Computed values

1. Pd4Au3Sn (I4/mmm), (100)-oriented surface, t_film = 10.4 Å: rev-vdW-DF2 workfunction 5.09 eV
2. alpha-USi2, (100)-oriented surface, t_film = 3.8 Å: r²SCAN workfunction 3.25 eV [lab value: USi2 (phase not stated): work function = 3 eV (thermionic emission)]
3. FePt4Pd, (101) film, about 11 Å thick: HSE06 (remark: doubtful) workfunction 4.98 eV
4. TaCrN (P31m), (10-10)-oriented surface, t_film = 8.7 Å: PBEsol workfunction 4.04 eV
5. Sr4Ca3, film, in (110) orientation,, approx. thickness: 10 Å, orientation: {110} (parent cubic basis), substitution: Sc for outermost Ca: r²SCAN workfunction 2.59 eV
6. Cu2GeTe3, film, in (010) orientation,, thickness ~13 Å, Se replacing the outermost Te atoms: vdW-DF-C09 workfunction 4.74 eV
7. Mg2Ir2Al (Immm), (100)-oriented surface, t_film = 3.9 Å: r²SCAN workfunction 4.43 eV
8. ZrNb2CN2 (P-3m1), (10-10)-oriented surface, t_film = 10.9 Å: HSE06 workfunction 4.10 eV
9. Sc3IrGa2Al3, (10-10) film, about 12 Å thick (on the ordered crystal's own axes): LDA workfunction 3.79 eV
10. Cr4Ru (I4/m), (100)-oriented surface, t_film = 12.8 Å: rev-vdW-DF2 workfunction 4.49 eV
11. InAl5 (P4/mmm), (110)-oriented surface, t_film = 8.3 Å: r²SCAN workfunction 4.28 eV
12. Sr2Ag2Ga (C2/c), (100) surface, 20.0 Å film: r²SCAN workfunction 2.34 eV
13. GaSb (I-4m2), (100)-oriented surface, t_film = 5.5 Å: PBEsol workfunction 4.43 eV [lab value: GaSb (F-43m): work function = 4 eV (single crystal, (100) face, p-type)]
14. FeCo3Pt (P21/m), (010)-oriented surface, t_film = 5.4 Å: EV93 workfunction 4.11 eV
15. La3B2N4, film, in (100) orientation,, thickness ~7 Å, Ce replacing the outermost La atoms: r²SCAN (remark: doubtful) workfunction 2.82 eV
16. Pt2NiGe4 (R-3m), (11-20)-oriented surface, t_film = 5.9 Å: r²SCAN workfunction 4.78 eV
17. NiTeS, neutral Ni vacancy in a sheet, 36-atom cell: r²SCAN+rVV10 (remark: doubtful) workfunction 4.48 eV
18. TaWMo3S10 (Cm), nanosheet, 2-layer: r²SCAN+D3(BJ) workfunction 5.94 eV
19. Ti3Nb (Amm2), (010)-oriented surface, t_film = 9.5 Å: PBEsol workfunction 3.43 eV
20. Ta3C2 (R-3c), (10-11)-oriented surface, t_film = 9.0 Å: r²SCAN workfunction 3.63 eV
21. NbTi5C6 (C2/m), (010)-oriented surface, t_film = 13.8 Å: r²SCAN workfunction 3.79 eV
22. SrZn2Al5 (Immm), (010) surface, 7.3 Å film: HSE06 workfunction 3.89 eV
23. CaNiSi2 (P63/mmc), (11-20)-oriented surface, t_film = 5.8 Å: r²SCAN workfunction 3.84 eV
24. Co5CuGa4 (P4/mmm), (110)-oriented surface, t_film = 8.0 Å: r²SCAN (remark: doubtful) workfunction 4.51 eV